DFT results

formula	system	theory	shortest bond from adsorbate N to surface Ru [Å]
EtNH2 adsorbed on Ru(0001), with a full layer of H in fcc hollows	non-dissociative adsorption, θ = 0.99 nm⁻²	r2SCAN+rVV10	2.38